Pd2Cu3Ga8 (Cmmm), (010)-oriented surface, thickness t = 12.3 Å / HSE06 / theoretical band gap 0.0 eV
Ga2GeO5 (Cmcm), (001)-oriented surface, thickness t = 14.4 Å / HSE06 / E_vac − E_VBM 7.9 eV
P4N6O (Pnnm) / BLYP / theoretical minimum vertical band gap 4.930 eV
Sr6As2PAt3 (C2/m) / PBEsol / formation energy from the elements -1.4 eV/atom